Computed values

crystal	case	method	remark	O 1s binding energy shift in the initial-state approximation, relative to the O mean in the pristine film [eV]	O 1s BE shift (initial state only, same atom, defective minus pristine) [eV]
amorphous InGaZnO4 of low density (5.24 g/cm³)	O atom (bonded to 2 In, 1 Ga and 1 Zn; 3.32 Å from the defect) at interstitial H (charge -1; as a hydroxyl; nearest metals Ga at 2.5 Å, In at 2.6 Å, In at 2.9 Å, Ga at 2.9 Å and In at 3.0 Å)	DFT-r2SCAN	not checked against measurements; a learned potential made the glass; metals trap two of the electrons, and in HSE06 such forms are almost never as stable as charge +1; includes a lasting rearrangement of the glass; without the cell's charged background, about 0.2 eV higher per unit of positive charge; with the core hole its sign may differ	0.09	-0.39